Computed values

the polar dissociation of an isolated WO2(OH)2 molecule to WO2(OH)⁺ and OH⁻ by electron impact was studied in B2GP-PLYP-D3(BJ)//ωB97X-D3(BJ) (remark: not checked against measurements), where its thermochemical threshold energy at 0 K equals 12.35 eV.
the gas-phase dissociative electron attachment e⁻ + TaCl5(py) → TaCl4(py)⁻ + Cl (py: pyridine) was studied in PBE0-D3(BJ)//ωB97X-D3(BJ) (remark: not checked against measurements), where its thermochemical threshold energy at 0 K equals 1.91 eV.
the gas-phase dissociative ionization e⁻ + C2H2 → C2H⁺ + H + 2 e⁻ (parent molecule: acetylene) was studied in r²SCAN-D4//ωB97X-D3(BJ), where its thermochemical threshold energy at 0 K equals 16.89 eV.
Within CCSD(T)//ωB97X-D3(BJ), ion-pair production in the gas phase (e + RuClBr3 → RuClBr2⁺ + Br⁻ + e) (remark: not checked against measurements; some of this molecule's thresholds have a large triples correction; a ground state's spin is unsure) is found to have a thermochemical threshold energy at 0 K of 7.91 eV.
Within B2GP-PLYP-D3(BJ)//ωB97X-D3(BJ), the gas-phase reaction e + WF2(NH2) → NH2⁺ + WF2 + 2e (remark: not checked against measurements; a ground state's spin is unsure) is found to have a thermochemical threshold energy at 0 K of 14.93 eV.
Within r²SCAN-D4//ωB97X-D3(BJ), the gas-phase dissociative ionization e⁻ + Co(CO)(NO)(PF3) → Co(CO)(PF3)⁺ + NO + 2 e⁻ (remark: not checked against measurements) is found to have a thermochemical threshold energy at 0 K of 9.74 eV.
ion-pair production in the gas phase (e + GeCl2I → GeCl2⁺ + I⁻ + e) was studied in B2GP-PLYP-D3(BJ)//ωB97X-D3(BJ) (remark: not checked against measurements), where its thermochemical threshold energy at 0 K equals 8.00 eV.
the gas-phase dissociative electron attachment e⁻ + (SiMe2OMe)2O → CH3Si(O)(CH3)OCH3⁻ + SiMe2(OMe) (parent molecule: 1,3-dimethoxytetramethyldisiloxane) was studied in r²SCAN-D4//ωB97X-D3(BJ) (remark: not checked against measurements), where its thermochemical threshold energy at 0 K equals 2.76 eV.